Computed values

TiCuAgF8 (space group P3m1, no. 156), at a pressure of 8 GPa by r2SCAN (remark: doubtful) -> density of electronic states g(E) within roughly 0.4 eV on either side of the Fermi level 0.115 states/eV per atom, largest local spin magnetic moment μ_spin 0.826 Bohr magnetons
Zr6CN5 (space group C2/m, no. 12), uniaxial strain ∥ [010]: -2% by revTPSS -> density of electronic states g(E) within roughly 0.4 eV on either side of the Fermi level 0.281 states/eV per atom
Re3TiS4Te4 (space group R3m, no. 160) by HSE06 -> density of electronic states g(E) within roughly 0.4 eV on either side of the Fermi level 0.299 states/eV per atom
Ba2FeCu3Ga10 (space group Cm, no. 8) by HSE06 -> density of electronic states g(E) within roughly 0.4 eV on either side of the Fermi level 0.271 states/eV per atom
HfTiZr2Ni2Si6 (space group Cm, no. 8) by HSE06 -> density of electronic states g(E) within roughly 0.4 eV on either side of the Fermi level 0.411 states/eV per atom
Nb6Au7 (space group R-3m, no. 166), using the Nb6Ni7 cell parameters by vdW-DF2 -> density of electronic states g(E) within roughly 0.4 eV on either side of the Fermi level 0.732 states/eV per atom
HfPd3Te2Se6 (space group P1, no. 1) by WC -> density of electronic states g(E) within roughly 0.4 eV on either side of the Fermi level 0.384 states/eV per atom
RuPd3Ir2Si3 (space group Amm2) by r2SCAN+SOC -> density of electronic states g(E) within roughly 0.4 eV on either side of the Fermi level 0.633 states/eV per atom
Ta2Ni12Si7 (space group P-3) by mBEEF -> density of electronic states g(E) within roughly 0.4 eV on either side of the Fermi level 0.555 states/eV per atom
cubic perovskite barium bismuthate, at a pressure of 6 GPa by optB88-vdW (remark: doubtful: the cells may differ in a second way, such as a distortion that only some of them made, so their differences needn't come from the stated change) -> density of electronic states g(E) within roughly 0.4 eV on either side of the Fermi level 0.140 states/eV per atom
Ba3Ce4O9 (space group R3, no. 146) by mBEEF -> density of electronic states g(E) within roughly 0.4 eV on either side of the Fermi level 0.445 states/eV per atom, spin polarization ratio near the Fermi energy 99.10 %, largest local spin magnetic moment μ_spin 0.941 Bohr magnetons
Mo3AlC2 MAX phase, using the Mo3GaC2 cell parameters by r2SCAN -> density of electronic states g(E) within roughly 0.4 eV on either side of the Fermi level 0.689 states/eV per atom, modulus of rigidity (Hill average) 113.1 GPa, Young's modulus (Voigt–Reuss–Hill average) 292.1 GPa, elastic stiffness coefficient c11 366.9 GPa, elastic stiffness coefficient c12 160.5 GPa, elastic stiffness coefficient c13 165.6 GPa
Pd5AuCu8 (space group Amm2, no. 38) by r2SCAN -> density of electronic states g(E) within roughly 0.4 eV on either side of the Fermi level 0.378 states/eV per atom
UOsGa5 (space group P4/mmm, no. 123), +3% equibiaxial strain in (100) by PBEsol -> density of electronic states g(E) within roughly 0.4 eV on either side of the Fermi level 0.844 states/eV per atom, largest local spin magnetic moment μ_spin 1.755 Bohr magnetons, E_strained − E_unstrained 23.47 meV/atom, avg. in-plane stress (+ = tension) 6.631 GPa
Au3InSb2 (space group Cmcm, no. 63), uniaxial ε_[100] = +2%, ε⊥ = 0 by N12 -> density of electronic states g(E) within roughly 0.4 eV on either side of the Fermi level 0.379 states/eV per atom
Nb5WC3N3 (space group P3m1, no. 156) by SCAN -> density of electronic states g(E) within roughly 0.4 eV on either side of the Fermi level 0.368 states/eV per atom